Simulation summary

[r2SCAN+rVV10] ZnS2O6·6H2O (space group #2): hole effective mass at 4° from the a axis = 4.8 m_e, hole effective mass m_h* at 12° from [010] = 9.6 m_e, valence-band hole effective mass at an angle of 10° to the reciprocal axis c* = 44 m_e
[r2SCAN shifted to the HSE06 gap] LaCuHf2N4 (space group Cmcm): index of refraction along a at a wavelength of 589 nm = 3.37, n_b(589 nm) = 3.01, c-axis refractive index at 589 nm = 3.28
[r2SCAN] Co2PrB2C (space group #139): magnitude of the B quadrupole coupling constant = 1.06 MHz, highest-frequency B NQR line = 0.531 MHz, zz component of the C electric-field-gradient tensor in its principal axis system = -1.96 ×10²¹ V/m², η of the EFG at C = 0.00
[r2SCAN+U] Ac2ZnFeO6 (space group C2/m): ⟨q_Bader⟩(Zn) = 1.41 e, ⟨q_Bader⟩(Fe) = 1.92 e, ⟨q_Bader⟩(Ac) = 2.29 e, ⟨q_Bader⟩(O) = -1.32 e
[r2SCAN] Sr2PdCuP2 (space group P-6m2): N_4d(E_F) of Sr in states/(eV·Sr atom) = 0.088, N_4d(E_F) of Pd in states/(eV·Pd atom) = 0.21, N_3d(E_F) of Cu in states/(eV·Cu atom) = 0.13, N_3p(E_F) of P in states/(eV·P atom) = 0.27
[r2SCAN] RuSc2Si2 (space group #127): ε_1 at 633 nm = 8.4, ε_2 at 633 nm = 20
[r2SCAN] La3Pd4Cu4 (space group Immm): N_5d(E_F) of La in states/(eV·La atom) = 0.69, N_4f(E_F) of La in states/(eV·La atom) = 0.064, N_4d(E_F) of Pd in states/(eV·Pd atom) = 0.14, N_3d(E_F) of Cu in states/(eV·Cu atom) = 0.078
[r2SCAN] Ti2Rh5Sn (space group Pbam): zz component of the Ti electric-field-gradient tensor in its principal axis system = -1.33 ×10²¹ V/m², η of the EFG at Ti = 0.51, magnitude of the Ti quadrupole coupling constant = 7.97 MHz, highest-frequency Ti NQR line = 1.66 MHz, zz component of the Sn electric-field-gradient tensor in its principal axis system = 4.78 ×10²¹ V/m², η of the EFG at Sn = 0.33
[r2SCAN] Ti2ZrSb (space group #63): Sb 5p orbital occupancy per atom = 3.7, band center ε_5p − E_F of occupied Sb states = -3.94 eV
[r2SCAN] Zn5Ca6Ge (space group #65): worst-axis resistivity scaling figure of merit ρ_0 × λ = 21.7 ×10⁻¹⁶ Ω m²
[r2SCAN] A15 BiNb3: ε_1 at 633 nm = 6.7, ε_2 at 633 nm = 30
[r2SCAN+rVV10] C4H16N10O6Se (space group P-1): energy separation between the two highest valence bands = 0.02 eV
[r2SCAN+rVV10] C10H5N3O2 (space group Pna21): ΔH_f = 0.1 eV per atom
[r2SCAN] TaMgCa2O6 (space group #14): free-carrier plasma frequency = 0.62 eV, r.m.s. Fermi speed = 0.61 ×10⁵ m/s, resistivity–mean free path product (ρλ) = 87.4 ×10⁻¹⁶ Ω m², smallest intraband plasma frequency = 0.54 eV, largest intraband plasma frequency = 0.70 eV, ρλ product along the best axis = 70.9 ×10⁻¹⁶ Ω m²
[r2SCAN+rVV10 shifted to the HSE06 gap] ScY2Cs3S6 (space group #12): zero-frequency electronic refractive index = 2.21, high-frequency dielectric constant = 4.87, n at 589 nm = 2.32, zero-frequency electronic birefringence Δn(0) = 0.057, Δn at 589 nm = 0.075, Abbe number V_d = 14
[r2SCAN+rVV10] AlGeSe3 (space group #162): theoretical minimum vertical gap between the valence and conduction bands = 2.05 eV